DFT results

Q: What does GGA-PBEsol give for the cadmium tin oxide Cd2SnO4 (#55) (under biaxial strain of +2.4% in the (100) plane) (remark: without LO-TO splitting)?
A: The highest phonon wavenumber at q = 0 (without LO–TO splitting) is 583 cm-1.

Q: What does B3PW91 give for Al3PSb2 (#119)?
A: The theoretical band gap E_g is 1.90 eV.

Task: estimate the r²SCAN+SOC result for BeMgSi2As4 (#121).
Answer: conduction-band effective mass 0.18 m_e

Task: estimate the PET-MAD-S 1.6 (machine-learned potential) result for A15 V3Ga (under biaxial strain of +1.5% in the (001) plane) (remark: without LO-TO splitting).
Answer: highest phonon wavenumber at q = 0 (without LO–TO splitting) 255 cm-1

Task: estimate the HSE result for intermetallic BaRhCu2 (#166).
Answer: theoretical band gap E_g 0.00 eV

Q: What does GGA-PBEsol give for the silver iridium sulfide AgIrS2 (#164)?
A: The bulk modulus is 119 GPa.

Task: estimate the GGA-PBEsol result for intermetallic MnFe3 (#221) (remark: doubtful).
Answer: Debye characteristic temperature from elastic data 630.0 K

Task: estimate the GGA-PBEsol result for the platinum gold antimonide Pt6AuSb (#225).
Answer: N(E) within ~0.2 eV of E_F 0.850 states/eV per atom